Simulation summary

LAK on r2SCAN geometries predicts that a Ga atom (bonded to 4 O; 3.04 Å from the defect) at interstitial H (charge +1; as a hydroxyl; nearest metals Ga at 2.3 Å, Ga at 2.4 Å, In at 2.6 Å, Ga at 3.0 Å and Ga at 3.0 Å) in InGaZnO4 (amorphous, quench rate = 3 K/ps) (remark: such values missed their lab check; a learned potential made the glass) has a ⁷¹Ga C_Q of -15.8 MHz.